{"compound": "amorphous In-Ga-Zn oxide (In:Ga:Zn = 5:1:6)", "system": "Zn atom (bonded to 5 O; to 4 O without the defect; 3.89 Å from the defect) at interstitial H (charge -1; as H on metal; nearest metals In at 1.9 Å, In at 1.9 Å, In at 2.8 Å, Zn at 3.0 Å and Zn at 3.2 Å)", "method": "r2SCAN", "remark": "such values missed their lab check; a learned potential made the glass; usually not the lowest form at this charge", "⁶⁷Zn quadrupole coupling constant (C_Q) [MHz]": -17.8, "EFG asymmetry parameter η": 0.11}
{"compound": "non-crystalline InGaZnO4 formed by cooling at 270 kelvin per picosecond", "system": "Zn atom (with a share of the trapped electrons; neighbours O at 1.96, 2.10 and 2.49 Å; nearest metal Ga at 2.60 Å; 2.11 Å from the defect) at an O vacancy holding one H (charge -1; as H on metal; the missing O was bonded to 2 In and 2 Zn; nearest metals Zn at 1.8 Å, In at 2.1 Å, Zn at 2.1 Å, In at 2.4 Å and Ga at 3.3 Å)", "method": "HSE06 on r2SCAN geometries", "remark": "such values missed their lab check; a learned potential made the glass; it may ionize in a larger cell; metals trap two of the electrons, and in HSE06 such forms are almost never as stable as charge +1", "⁶⁷Zn quadrupole coupling constant (C_Q) [MHz]": 29.3, "EFG asymmetry parameter η": 0.82}
{"compound": "amorphous In-Ga-Zn-O (In:Ga:Zn = 1:4:1)", "system": "Zn atom (bonded to 4 O; to 5 O without the defect; 2.81 Å from the defect) at interstitial H (charge -1; as H on metal; nearest metals In at 1.9 Å, In at 2.0 Å, Zn at 2.8 Å, In at 2.9 Å and Ga at 3.2 Å)", "method": "HSE06 on r2SCAN geometries", "remark": "such values missed their lab check; a learned potential made the glass; usually not the lowest form at this charge", "⁶⁷Zn quadrupole coupling constant (C_Q) [MHz]": 23.8}
{"compound": "amorphous In-Ga-Zn-O (In:Ga:Zn = 1:1:2)", "system": "Zn atom (bonded to 3 O; 2.45 Å from the defect) at interstitial H (charge -1; as a hydroxyl; nearest metals Ga at 2.3 Å, Zn at 2.4 Å, Zn at 2.5 Å, Ga at 2.6 Å and In at 2.8 Å)", "method": "HSE06 on r2SCAN geometries", "remark": "such values missed their lab check; a learned potential made the glass; metals trap two of the electrons, and in HSE06 such forms are almost never as stable as charge +1; includes a lasting rearrangement of the glass", "⁶⁷Zn quadrupole coupling constant (C_Q) [MHz]": 53.1}
{"compound": "amorphous In-Ga-Zn-O (In:Ga:Zn = 2:1:3)", "system": "Zn atom (bonded to 4 O; 3.82 Å from the defect) at an O vacancy holding one H (charge +1; as H on metal; the missing O was bonded to 1 In, 2 Ga and 1 Zn; nearest metals Ga at 1.8 Å, Zn at 2.0 Å, Ga at 2.3 Å, In at 2.6 Å and In at 3.3 Å)", "method": "HSE06 on r2SCAN geometries", "remark": "such values missed their lab check; a learned potential made the glass", "⁶⁷Zn quadrupole coupling constant (C_Q) [MHz]": -33.5}
{"compound": "amorphous In-Zn oxide (In:Zn = 1:5)", "system": "Zn atom (bonded to 4 O; 2.82 Å from the defect) at interstitial H (charge -1; as a hydroxyl; nearest metals Zn at 2.4 Å, Zn at 2.4 Å, Zn at 2.6 Å, Zn at 2.8 Å and Zn at 2.9 Å)", "method": "r2SCAN", "remark": "such values missed their lab check; a learned potential made the glass; it may ionize in a larger cell; metals trap two of the electrons, and in HSE06 such forms are almost never as stable as charge +1; includes a lasting rearrangement of the glass", "⁶⁷Zn quadrupole coupling constant (C_Q) [MHz]": 10.4, "EFG asymmetry parameter η": 0.14}
{"compound": "amorphous In-Ga-Zn-O (In:Ga:Zn = 2:2:1)", "system": "Zn atom (neighbours O at 1.93, 1.96, 1.99 and 2.08 Å; nearest metal Ga at 2.87 Å; 2.43 Å from the defect) at interstitial H (charge +1; as a hydroxyl; nearest metals Zn at 2.4 Å, In at 2.6 Å, In at 2.7 Å, Zn at 2.8 Å and Ga at 2.9 Å)", "method": "r2SCAN", "remark": "such values missed their lab check; a learned potential made the glass", "⁶⁷Zn quadrupole coupling constant (C_Q) [MHz]": 19.2, "EFG asymmetry parameter η": 0.63}
{"compound": "amorphous In-Ga-Zn-O (In:Ga:Zn = 1:3:6)", "system": "Zn atom (bonded to 4 O; 3.71 Å from the defect) at an O vacancy holding one H (charge -1; as H on metal; the missing O was bonded to 1 In, 1 Ga and 2 Zn; nearest metals Ga at 1.9 Å, Zn at 2.0 Å, Zn at 2.3 Å, In at 2.9 Å and Zn at 3.5 Å)", "method": "r2SCAN", "remark": "such values missed their lab check; a learned potential made the glass; it may ionize in a larger cell; metals trap two of the electrons, and in HSE06 such forms are almost never as stable as charge +1", "⁶⁷Zn quadrupole coupling constant (C_Q) [MHz]": -14.7, "EFG asymmetry parameter η": 0.70}